## V3Au (space group #221)
DFT-PBEsol results
density of electronic states g(E) within roughly 0.2 eV on either side of the Fermi level: 1.661 states/eV per atom
average band velocity magnitude at E_F: 2.578 10⁵ m/s

## MoIrCuAl5 (space group #156)
hybrid DFT (HSE06) results
density of electronic states g(E) within roughly 0.2 eV on either side of the Fermi level: 0.386 states/eV per atom